HSE06 hybrid DFT predicts that B vacancy in Na2BeB2O5 (space group C2/c) has a (+/2+) defect level above the top of the valence band of 0.21 eV, a (+/2+) defect level below the bottom of the conduction band of 6.55 eV, a (0/+) defect level above the top of the valence band of 2.65 eV, a (0/+) defect level below the bottom of the conduction band of 4.11 eV, a (-/0) defect level above the top of the valence band of 3.04 eV and a (-/0) defect level below the bottom of the conduction band of 3.72 eV.

HSE06 hybrid DFT gives Ca vacancy in Ca4LaO(BO3)3 (space group Cm) (site 4b at 0.13 0.32 0.34) a (2-/-) defect level above the top of the valence band of 1.22 eV and a (2-/-) defect level below the bottom of the conduction band of 4.84 eV.

HSE06 hybrid DFT gives substitutional Si on the As site in PbAs2O6 (space group P-31m, trigonal) (remark: further charges may be stable) a (-/+) defect level above the top of the valence band of 0.10 eV and a (-/+) defect level below the bottom of the conduction band of 3.76 eV.

HSE06 hybrid DFT predicts that a S monovacancy in ordered MoSe0.5S1.5 (space group P3m1, trigonal) (on the 1b lattice site, (x, y, z) = (1/3, 2/3, 0.88)) has a (-/0) defect level above the top of the valence band of 0.75 eV and a (-/0) defect level below the bottom of the conduction band of 0.42 eV.